Q: What does r2SCAN+rVV10 give for atomic N adsorbed on AlN(10-10), with one F on each top Al and one H on each top N (coverage 1.08 per nm²) (remark: not checked against measurements; a bond of the surface opens)?
A: The adsorption energy (negative if bound) is -1.86 eV and the adsorption energy (against half a free N2 molecule) is 2.94 eV.

Q: What does rev-vdW-DF2 give for a bilayer of H-MoSeTe (Se-Mo-Te from the bottom) on H-MoSeTe (Te-Mo-Se from the bottom) in AbA CbC stacking (site order: bottom to top, uppercase = anion) (remark: not checked against measurements)?
A: The valence band maximum relative to the vacuum above is -4.361 eV and the conduction band minimum relative to the vacuum above is -3.752 eV.

Task: estimate the DD-r2SCAN result for F_O in wurtzite BeO (space group P6₃mc, no. 186) (total magnetic moment 0 μB for q = -1 and 1 μB for q = -2) (remark: one charge is never the lowest (negative U); such values missed their lab check).
Answer: emission width at 0 K (hole capture at charge -2) 0.87 eV

Q: What does PBEsol on HSE06 geometries give for the (Mg_Hf + C_O) complex in monoclinic HfO₂ (charge 0, spin 1, on the O site with 3 Hf at a mean 2.08 Å, about C1 symmetry, nucleus: Mg with 6 O at 1.99 to 2.31 Å and 1 C at 2.36 Å, part of the defect, 2.36 Å from the atom with the most spin) (remark: the ground state is unsure; the sign means little, as η is near 1)?
A: The quadrupole coupling eQVzz/h of ²⁵Mg is 3.75 MHz.

Q: What does HSE06 on r2SCAN+rVV10 geometries give for a bilayer of GaSe-type GaInS2 (S-In-Ga-S from the bottom) on ZrS2 in AbC AbbA stacking (bottom-up stacking notation, uppercase anions, strained into a commensurate 1×1 cell) (remark: not checked against measurements)?
A: The calculated band gap is 1.90 eV.

Q: What does r2SCAN + transition-state theory give for H_i in a-In-Sn-Zn-O (In:Sn:Zn = 4:1:1) (independent structural model 2 with 150 atoms) (remark: a learned potential made the glass; the activation energy is too high, to judge by measurements on In-Ga-Zn oxides)?
A: The log10 of the defect's diffusivity in cm²/s (charge +1, at 100 °C) is -15.7, the log10 of the defect's diffusivity in cm²/s (charge +1, at 200 °C) is -12.7, the log10 of the defect's diffusivity in cm²/s (charge +1, at 300 °C) is -10.9 and the log10 of the defect's diffusivity in cm²/s (charge +1, at 400 °C) is -9.6.

Task: estimate the PBEsol on r2SCAN geometries result for one impact of a neutral 25 eV He atom on clean W(100) (at normal incidence, lateral offsets 1.45 Å from W at the top and 1.35 Å from W 1.5 Å down from the top, surface at 0 K) (remark: not checked against measurements; a longer run might end differently; one trajectory, not a mean).
Answer: lasting energy change (of the relaxed slab holding the He and whatever left it, at rest, over the untouched slab and the free projectile) 5.69 eV

Q: What does r2SCAN ΔSCF on r2SCAN+rVV10 geometries give for an N atom (in C5H14NSi; bonded to 2 C and Si, and to Ti of the surface) of reacted SiMe3(NMe2) (split into C5H14NSi (on Ti) and H (on Ti)) on clean Ti(0001) (coverage 0.84 × 10¹⁴ cm⁻²) (remark: not checked against measurements; other products may be lower)?
A: The core-level N 1s binding-energy shift (relative to N bonded to 2 C and Si in gaseous SiMe3(NMe2), after adding the adsorbate-free surface's work function) is 0.26 eV, the initial-state part of the N 1s shift (relative to N bonded to 2 C and Si in gaseous SiMe3(NMe2), after adding the adsorbate-free surface's work function) is 2.94 eV and the final-state (screening) part of the N 1s shift (relative to N bonded to 2 C and Si in gaseous SiMe3(NMe2), after adding the adsorbate-free surface's work function) is -2.68 eV.

Q: What does HSE06-D3(BJ) on r2SCAN+rVV10 geometries give for an antiparallel bilayer of H-WTe2 in AbA CbC stacking (site order: bottom to top, uppercase = anion) (remark: not checked against measurements; sensitive to the layer spacing, which this method didn't relax)?
A: The energy relative to AbA BaB stacking is 77.55 meV per unit cell.

Q: What does DD-PBE0 on HSE06 geometries give for Coᵢ in α-Al₂O₃ (charge +2, spin 3/2, about Ci symmetry, nucleus: O with 4 Al at 1.90 to 2.09 Å and 1 Co at 1.98 Å, 1.98 Å from the atom with the most spin, mean of 2 alike)?
A: The isotropic ¹⁷O hyperfine coupling a is -13.9 MHz, the axial ¹⁷O hyperfine coupling b (A∥ = a + 2b) is -3.61 MHz, the quadrupole coupling eQVzz/h of ¹⁷O is 1.90 MHz and the net spin on the atom (in its Voronoi cell) is 0.060 electrons.

Q: What does PBE0-D3(BJ)/SMD//B3LYP-D4 give for reaction of aqueous OH⁻ with the SiF₃–AsH₂ cluster (As-doped Si model) breaking the Si–As bond (3 added explicit waters, c(etchant) = 1 mol/L, along the associative path) (remark: this method missed its lab check; no saddle was found, so a constrained structure stands in for it)?
A: The Gibbs energy of the first transition state relative to the separated reactants (Si-O forms and H transfer, 25 °C) is 41.5 kJ/mol.

Q: What does DD-PBE0 on HSE06 geometries give for the (Sc_Hf + C_O) complex in HfZrO₄ (space group Pc, no. 7) (polar orthorhombic phase, Hf and Zr in alternate (001) planes, charge +2, spin 1/2, on the O site with 1 Hf and 2 Zr at a mean 2.11 Å, about C1 symmetry, nucleus: O with 1 C at 1.36 Å, 1 Sc at 2.17 Å, 1 Hf at 2.21 Å and 1 Zr at 2.60 Å, 1.36 Å from the atom with the most spin)?
A: The isotropic ¹⁷O hyperfine coupling a is -12.0 MHz, the axial ¹⁷O hyperfine coupling b (A∥ = a + 2b) is -19.4 MHz, the quadrupole coupling eQVzz/h of ¹⁷O is -7.31 MHz and the net spin on the atom (in its Voronoi cell) is 0.112 electrons.

Q: What does r2SCAN ΔSCF on r2SCAN+rVV10 geometries give for a surface Al atom (bonded to 6 Ru and 3 Al, and to Co of the adsorbate; level with the adsorbate-free surface's top heavy atom; one of 2 alike) beside intact adsorbed CoCp2 on bare RuAl(110) (coverage 1.00 per nm²) (remark: its lab check passed, but had no case like this; partly dissociated, with a bond stretched by over 18%; may be in another magnetic state; at best metastable, as a reacted form is lower)?
A: The core-level Al 2p3/2 binding-energy shift (relative to the substrate's own line) is 0.02 eV, the initial-state part of the Al 2p3/2 shift (relative to the substrate's own line) is 0.18 eV and the final-state (screening) part of the Al 2p3/2 shift (relative to the substrate's own line) is -0.16 eV.

Q: What does DD-r2SCAN give for the (Sn_Si + Ga_Si) complex in diamond cubic Si (space group Fd3̄m, no. 227) (lowest-energy configuration for each charge state)?
A: The lowest principal value of the elastic dipole (positive if it expands the crystal) (charge +1, Fermi level at the valence band top) is -1.2 eV, the middle principal value of the elastic dipole (positive if it expands the crystal) (charge +1, Fermi level at the valence band top) is 14.1 eV and the highest principal value of the elastic dipole (positive if it expands the crystal) (charge +1, Fermi level at the valence band top) is 14.1 eV.

Task: estimate the PBEsol on r2SCAN geometries result for the recoil ejection of Se from the surface of monolayer of WSe2 (kick 50° from the outward normal at a random open azimuth to the Se atom, which has 3 Se-W bonds to the surface and is outermost, 1.51 nm² cell at 0 K) (remark: not checked against measurements).
Answer: frozen-atom removal energy (to take neutral Se far away with every atom frozen) 6.37 eV

Q: What does r2SCAN+rVV10//rev-vdW-DF2 give for the reaction Ru(cymene)(tmm)* → Ru(cyclo[C(CH(CH3)2)CHCHC(CH2)CHCH])(tmm)* + H* on Ru(0001) precovered with 7.5 NH per nm² (1.59 nm² cell, cymene: p-cymene, tmm: trimethylenemethane) (remark: the same calculation in rev-vdW-DF2 missed its lab check on clean surfaces' barriers; the layer has a lower arrangement that the search missed)?
A: The activation barrier from the adsorbed reactant is 0.43 eV.

Task: estimate the HISS result for substitutional Al on an Zn site near the amorphous Al₂O₃/amorphous InGaZn₄O₇ interface (distance to interface 2 = 2.4 Å, in a-InGaZn₄O₇, O coordination number 4) (remark: one site in one model; shallow levels aren't counted).
Answer: stable charge across the gap of amorphous InGaZn4O7 1 e

Q: What does r2SCAN+rVV10 give for the band of the Al-O stretch of OH bonded to Al and In (2 modes per cell) at the reacting site before the step O-H* + O-AlMe2* → (O)2AlMe* + CH4 (earlier: AlMe3 monomer binds at O-H and loses Me as CH4) on amorphous InGaZnO4 with 6.9 OH per nm² (1.2 nm² cell) (remark: one small patch, and a learned potential made the glass; noisy force constants)?
A: The Cartesian force constant between the bond's two atoms (along the bond) is 8.9 eV/Å² and the share of the named motion in the band is 38 %.

Task: estimate the ωB97M(2) with measured sublimation enthalpies result for the reaction Cu(hfac)(cod)(g) + SiH4(g) → Cu(s) + SiH3OC(CF3)(CHC(CF3)(O))(g) + cod(g) + 1/2 H2(g) (cod: 1,5-cyclooctadiene, hfac: hexafluoroacetylacetonate) (remark: the same calculation in ωB97M-V missed its lab check).
Answer: reaction enthalpy at 298 K 0.09 eV

Q: What does ωB97X-D3(BJ) give for the ligand-exchange channel leading from Si(CH₃)₃(N(CH₃)₂) + SiCl(CH₃)₃ to SiCl(CH₃)₂(N(CH₃)₂) + Si(CH₃)₄ in the gas phase?
A: The transition-state entropy at 298 K and 1 bar (relative to the separated reactants, singlet path, step 2 of 2) is -185.7 J/(mol K) and the zero-point contribution to the transition-state enthalpy (relative to the separated reactants, singlet path, step 2 of 2) is 5.1 kJ/mol.

Task: estimate the r2SCAN result for (100) cleavage through a layer of substitutional Sc on Ti sites in TiN (space group Fm3̄m, no. 225) (areal density of Sc 2.79 per nm² (1 every 4 planar primitive cells), neutral cell, cleaved between layers 2.12 Å apart with Ti and N outermost on each face, Sc on the surface after separation and relaxation).
Answer: Bader charge of Sc 1.82 e, shortest Sc-N distance 2.164 Å and height of Sc above the outermost host atom 0.03 Å

Task: estimate the r2SCAN+rVV10//rev-vdW-DF2 result for CCF(ads) → CF(ads) + C(ads) on Ir(100) (remark: not checked against measurements).
Answer: reaction energy (each species adsorbed separately) -0.94 eV

Q: What does RPBE on r2SCAN geometries give for Ag_Si in IrSi (space group Pnma, no. 62) (chemical-potential range limited by precipitation of the pure elements or by vacancies forming spontaneously, without other compounds as competing phases) (remark: not checked against measurements)?
A: The solution energy (Ir-rich, Ag from bulk Ag) is 2.09 eV and the solution energy (Si-rich, Ag from bulk Ag) is 3.42 eV.

Q: What does DD-r2SCAN give for the (Cuᵢ + C_O) complex in α-quartz SiO₂ (space group P3₂21, no. 154) (μ_tot(q = 0) = 1 μB, μ_tot(q = -1) = 0 μB, q = 0 in a metastable atomic configuration) (remark: such values missed their lab check)?
A: The relaxation energy (charge 0, from the geometry of charge -1) is 1.49 eV and the relaxation energy (charge -1, from the geometry of charge 0) is 1.29 eV.